Task: estimate the RPBE ΔSCF on r2SCAN+rVV10 geometries result for a surface Co atom (bonded to H and 9 Co; level with the adsorbate-free surface's top heavy atom; one of 3 alike) beside the adsorbed product of the step aniline → NHPh* + H* (aniline dissociates at a bond to H) on bare Co(0001) (coverage 1.19 per nm²) (remark: its lab check passed, but had no case like this; its calibration, in a metal, may not carry over; the product may have lower forms; about the mean of a spin-split line).
Answer: Co 2p3/2 binding energy (referenced to the Fermi level, calibrated to one measured line) 778.17 eV

Task: estimate the RPBE ΔSCF on r2SCAN+rVV10 geometries result for clean CoSi2(111) with the surface stacking sequence Si/Co/Si (remark: its lab check passed, but had no case like this; its calibration, in a metal, may not carry over).
Answer: bulk Co 2p3/2 core-level BE (interior component, zero at the Fermi level, one-line calibration to experiment) 778.61 eV